First-principles data

According to transition-state theory on r²SCAN+rVV10 (no better than guessing on published processes), the initial uptake of tetrakis(dimethylamido)hafnium after the inhibitor acetylacetone (enol) (100 Pa; a layer with a one-molecule gap in each cell wherever it stays) on adsorbate-free TiN(100) paired with non-crystalline HfO2 bearing 6.7 OH per square nanometre (partial pressure of the precursor: 10 Pa) (remark: this method missed its lab check on sticking probabilities; first steps on ideal surfaces, not a film's selectivity; one patch of a glass that a learned potential made; the limits are for a further step that takes 1 s or no time; this approach missed its lab check on selectivity; uptake on HfO2 is rough; uptake on TiN(100) may be too low) has a lower limit of log10 of the uptake rate on TiN(100) over that on HfO2 at 150 °C of -11.5, a lower limit of log10 of the uptake rate on TiN(100) over that on HfO2 at 250 °C of -11.6, a lower limit of log10 of the uptake rate on TiN(100) over that on HfO2 at 350 °C of -12.0, an upper bound of the log10 uptake-rate ratio of TiN(100) to HfO2 at 150 °C of -0.8, an upper bound of the log10 uptake-rate ratio of TiN(100) to HfO2 at 250 °C of 0.0 and an upper bound of the log10 uptake-rate ratio of TiN(100) to HfO2 at 350 °C of -0.2.